Simulation summary

Formula; Symmetry; Theory; Mixing energy relative to Mg2PBr and Mg2AsBr in the P-6m2 structure [meV/atom]
rhombohedral Mg6As2PBr3; R32, no. 155; AM05; -0.972